Computed values

crystal  space group  system  method  remark  result
TiW  Cmmm, no. 65  -1% biaxial strain in the (001) plane  PET-OMat-S (machine-learned potential)  -  E_strain 2.241 meV per atom; mean in-plane normal stress in the tension-positive convention -2.300 GPa
Ba3Ti2O7  Fmm2, no. 42  -  DFT-PBEsol  doubtful  harmonic mean of the directional hole effective masses 1.347 m₀